crystal	case	theory	result
product complex (PC) for the ligand exchange HfI<sub>4</sub>(g) + Si<sub>2</sub>H<sub>6</sub>(g) → HfHI<sub>3</sub>(g) + SiH<sub>3</sub>SiH<sub>2</sub>I(g)	singlet	ωB97X-D3(BJ)	Si-I distance (bond that the reaction forms) 2.43 Å; Si-I Mayer bond order (bond that the reaction forms) 1.15
reactant complex (RC) for the insertion reaction SiH<sub>2</sub>I<sub>2</sub> + SiH<sub>2</sub> → SiH<sub>2</sub>ISiH<sub>2</sub>I in the gas phase	singlet	ωB97X-D3(BJ)	Si-I distance (bond that the reaction breaks) 2.43 Å; Si-I Mayer bond order (bond that the reaction breaks) 1.14; Si-Si distance (bond that the reaction forms) 2.39 Å; Si-Si Mayer bond order (bond that the reaction forms) 0.67; Si-I distance (bond that the reaction forms) 4.02 Å; Si-I Mayer bond order (bond that the reaction forms) 0.04